Computed values

Compound & Case & Functional & Remark & Elastic strain energy of the glass network at the migration transition state [eV] \\
\hline
single interstitial Y atom in a-Si$_{4}$O$_{5}$N$_{2}$ & charge 0, mean over cells & r²SCAN & a learned potential made the glass & 9.38 \\